Lu$_{16}$V$_{15}$SbO$_{64}$ in I$\bar{4}$m2
functional: r2SCAN
energy of formation: -3.2 eV/atom

Nb$_4$MoC$_4$ in I4/m
functional: r2SCAN
energy of formation: -0.6 eV/atom

Sc$_2$Rh$_3$Sn in P$\bar{3}$m1
functional: r2SCAN
energy of formation: -1.0 eV/atom

AgPdO$_2$ in P2/m
functional: r2SCAN
energy of formation: -0.4 eV/atom

SnSb$_2$Te$_4$ in R$\bar{3}$m
functional: vdW-DF3-opt2
energy of formation: -0.2 eV/atom
measured: formation enthalpy = -143.6 kJ/mol (298 K, EMF measurements)

Zn$_2$Co$_3$O$_8$ in P6$_3$mc
functional: r2SCAN
energy of formation: -1.3 eV/atom

LiVP2Se6 in C2
functional: r2SCAN
energy of formation: -0.6 eV/atom

ScInS$_3$ in Cmc2$_1$
functional: r2SCAN
energy of formation: -1.4 eV/atom